DFT results

Task: estimate the DFT-r2SCAN result for F diffusion along the Σ5 (210)[001] symmetric tilt grain boundary in bcc W (remark: this method missed its lab check).
Answer: segregation energy referenced to the solute's lowest-energy site in bulk W (negative values favor segregation) -3.45 eV